Computed values

compound; symmetry; system; functional; remark; result
NpCuPO; P4/nmm; -; HISS; -; "DOS within ~0.2 eV of EF 0.036 states/eV per atom; spin polarization P close to the Fermi level 65.61 %; largest single-site spin moment (m_max) 2.660 Bohr magnetons"
YC (yttrium monocarbide); C2/m; (010) facet, 5.2-Å-thick slab; HSE06; -; DOS within ~0.2 eV of EF 0.531 states/eV per atom
Sc5PtNi4; P4/mmm; -; vdW-DF3-opt2; -; DOS within ~0.2 eV of EF 0.712 states/eV per atom
SrPtZn(010) surface; Pnma; 8.9-Å-thick slab; AM05; doubtful; DOS within ~0.2 eV of EF 0.387 states/eV per atom
LiNi2Si; Fm-3m; -; PBEsol; -; "DOS within ~0.2 eV of EF 0.575 states/eV per atom; mean Fermi velocity ⟨vF⟩ 5.127 10⁵ m/s"
ordered Zr0.5Ti0.5Sb; P21; -; LDA; -; DOS within ~0.2 eV of EF 0.527 states/eV per atom
PtCu2(10-10) surface; P-3m1; 4.6-Å-thick slab; HSE06; -; DOS within ~0.2 eV of EF 0.408 states/eV per atom
SrBiAs; Cmcm; -; SG4; doubtful; DOS within ~0.2 eV of EF 0.360 states/eV per atom
Y3PtIn3Sn2; -; (10-10) film, about 13 Å thick (on the ordered crystal's own axes), with Pb for the outermost Sn; TM; -; DOS within ~0.2 eV of EF 0.336 states/eV per atom
Y2PdAuAl4; Amm2; (010) surface, 4.3 Å film; SCAN+rVV10; -; DOS within ~0.2 eV of EF 0.703 states/eV per atom
YPt3As; I4mm; (100) surface, 4.0 Å film; HSE06; doubtful; DOS within ~0.2 eV of EF 0.508 states/eV per atom
Cr4GeC2As; P-6m2; (11-20) surface, 7.3 Å film; r²SCAN; -; "DOS within ~0.2 eV of EF 0.658 states/eV per atom; spin polarization P close to the Fermi level 30.17 %; largest single-site spin moment (m_max) 2.485 Bohr magnetons"
Zr2Ti3Ni2(110) surface; C2/m; 14.3-Å-thick slab; r2SCAN+rVV10; -; DOS within ~0.2 eV of EF 1.085 states/eV per atom
PtPd2Ge4(11-20) surface; R-3m; 9.8-Å-thick slab; HSE06; -; DOS within ~0.2 eV of EF 0.287 states/eV per atom
RhAg8(001) surface; I4/mmm; 6.1-Å-thick slab; HSE06; doubtful; DOS within ~0.2 eV of EF 0.208 states/eV per atom
CoGa2Al6; P-62m; (10-10) surface, 17.8 Å film; OFR2; -; DOS within ~0.2 eV of EF 0.324 states/eV per atom
ordered TiIn0.8Ga0.2(110) surface; P4/mmm; 4.1-Å-thick slab; PBEsol; -; DOS within ~0.2 eV of EF 2.295 states/eV per atom
Ca2ScPd3(101) surface; P4/mmm; 9.6-Å-thick slab; HSE06; -; DOS within ~0.2 eV of EF 0.453 states/eV per atom
Sr2Pt2In; C2/c; -; GAM; -; DOS within ~0.2 eV of EF 0.404 states/eV per atom
MgPt2Al(110) surface; P4/mmm; 10.2-Å-thick slab; PBEsol; -; DOS within ~0.2 eV of EF 0.393 states/eV per atom
V8Ru; I4/mmm; -; N12; -; DOS within ~0.2 eV of EF 1.311 states/eV per atom
Ni6Ga8Al(10-11) surface; R-3; 11.1-Å-thick slab; HISS; -; DOS within ~0.2 eV of EF 0.305 states/eV per atom
Ti2V2Ir(110) surface; I4/mmm; 8.6-Å-thick slab; r²SCAN; -; DOS within ~0.2 eV of EF 0.881 states/eV per atom
ScNb2B4(010) surface; Immm; 8.4-Å-thick slab; optB88-vdW; -; DOS within ~0.2 eV of EF 0.656 states/eV per atom